[r2SCAN meta-GGA] Ta₄CP₂ [P6̄2m]: intraband plasma frequency = 3.15 eV, rms band velocity at the Fermi level = 3.34 ×10⁵ m/s, λ × ρ0 = 18.2 ×10⁻¹⁶ Ω m², smallest intraband plasma frequency = 2.86 eV, max. plasma freq. = 3.64 eV, ρλ along the most favorable axis = 13.1 ×10⁻¹⁶ Ω m²
[r2SCAN meta-GGA] Au₂IrSc₃ [P4/mmm]: number of 3d electrons per scandium atom in filled states = 1.8, scandium 3d band centre (filled states only, Fermi level at zero) = -2.74 eV, number of 5d electrons per iridium atom in filled states = 8.2, iridium 5d band centre (filled states only, Fermi level at zero) = -3.15 eV, number of 5d electrons per gold atom in filled states = 9.6, gold 5d band centre (filled states only, Fermi level at zero) = -5.24 eV
[r2SCAN meta-GGA] Cu₂SrP₂ [P4/nmm]: unscreened free-carrier plasma energy ħω_p = 4.59 eV, minimum Drude plasma frequency over polarization directions = 2.48 eV, lowest plasmon energy = 15.52 eV, total solar absorptance of an opaque surface = 50 %, fraction of daylight transmitted by a 10-nm-thick film = 64 %, hyperbolic spectral bandwidth Δ(ħω) = 0.28 eV
[r2SCAN meta-GGA] Ga₂Ag₅Mg [I4/mmm]: colour parameter L* = 92, CIE a* = -2, CIELAB b* = 16, chroma C* = 16
[r2SCAN meta-GGA] La2CrN3 [Immm]: La 5d contribution to N(EF) in states per eV per La atom = 0.11, La 4f contribution to N(EF) in states per eV per La atom = 0.028, Cr 3d contribution to N(EF) in states per eV per Cr atom = 0.45, N 2p contribution to N(EF) in states per eV per N atom = 0.16
[r2SCAN meta-GGA] MgRhGe [Pnma]: V/N = 16 Å³ per atom
[r2SCAN meta-GGA] AuScP₂ [P4/nmm]: 450 nm reflectance = 47 %, 550 nm reflectance = 55 %, 633 nm reflectance = 53 %, 650 nm reflectance = 53 %
[r2SCAN meta-GGA] Pt₂MnNb [P4/mmm]: average interband dielectric loss factor ε″ over the 800–2500 nm band = 25
[r2SCAN meta-GGA] Pd₃AgS₄ [P4₂/m]: elastic shear modulus = 26.1 GPa, Young's modulus of elasticity = 72.1 GPa, Poisson ratio (ν) = 0.38, density = 6.30 g/cm3, incompressibility K = 99.9 GPa, elastic anisotropy index Aᵁ = 1.3
[r2SCAN meta-GGA] Ga₂In₂Au₇ [C2/m]: Im ε_inter at ħω = 0.5 eV = 124, Im ε_inter at ħω = 0.75 eV = 90, Im ε_inter at ħω = 1 eV = 57, Im ε_inter at ħω = 1.25 eV = 42, Im ε_inter at ħω = 1.5 eV = 29, Im ε_inter at ħω = 2 eV = 19
[r2SCAN meta-GGA] Au₃Pd₄Mn [I4/mmm]: absorption cross section per unit volume of a small sphere in water from 400 to 700 nm = 17 μm²/μm³, absorption cross section per unit volume of a small sphere in water from 700 to 1350 nm = 5.1 μm²/μm³
[r2SCAN meta-GGA] YB₅O₉ [P2₁/c]: zz component of the Y electric-field-gradient tensor in its principal axis system = -5.44 ×10²¹ V/m², Y quadrupolar asymmetry parameter ηQ = 0.75
[r2SCAN meta-GGA] Ag5Zn2Ga12 [C2/m]: formation energy = 0.1 eV atom⁻¹
[r2SCAN meta-GGA] PtCo₂ [Immm]: real part of the relative permittivity at 633 nm = -8.3, imaginary part of the dielectric constant at a wavelength of 633 nm = 23
[r2SCAN meta-GGA] Pd₃Sc₄Ge [R3̄m]: real part of the relative permittivity at 633 nm = -2.1, imaginary part of the dielectric constant at a wavelength of 633 nm = 8.6
[r2SCAN+rVV10 shifted to the HSE06 gap] MnMgSe₂ [Pna2₁]: refractive index along the a axis at 589 nm = 2.35, refractive index along the b axis at 589 nm = 2.33, refractive index along the c axis at 589 nm = 2.37